Simulation summary

DFT-LDA predicts that Bi$_{4}$As$_{2}$Se$_{3}$ (P-3m1, no. 164) ([1-100] axis strained uniaxially by +1.5%) has a theoretical min. direct gap of 0.226 eV.

PET-MAD-S 1.6+D3(BJ) (machine-learned potential) predicts that Pt$_{3}$Nb$_{2}$S$_{8}$ (P-3m1, no. 164) has a c$_{44}$ of 2.92 GPa and a VRH Poisson's ratio of 0.371.

DFT (r2SCAN) gives CuAlSnSe$_{4}$ (Imma, no. 74) an average electron effective mass of 0.13 m_0.

PET-OMAD-S (machine-learned potential) gives Sc$_{2}$SnN$_{3}$ (P-3m1, no. 164) a c$_{44}$ of 112.7 GPa, a VRH Poisson's ratio of 0.224, a polycrystalline P-wave velocity of 7.556 km s⁻¹, a shear sound speed (polycrystalline) of 4.506 km s⁻¹ and a θ$_{D}$ from the mean sound velocity of 656.0 K.